Crystal & Case & Theory & Remark & Pt 4f7/2 binding energy (referenced to the Fermi level, calibrated to one measured line) [eV] & Binding energy offset of the platinum 4f7/2 photoemission peak from the substrate's own peak [eV] \\
\hline
adsorbate-free Pt(111) & surface Pt atom (bonded to 9 Pt, and to N of the adsorbate; 0.2 Å above the adsorbate-free surface's top heavy atom; one of 2 alike) beside intact adsorbed Hf(NMe2)4, coverage 0.94 per nm² & RPBE ΔSCF on r2SCAN+rVV10 geometries & its lab check passed, but had no case like this & 71.51 & 0.45 \\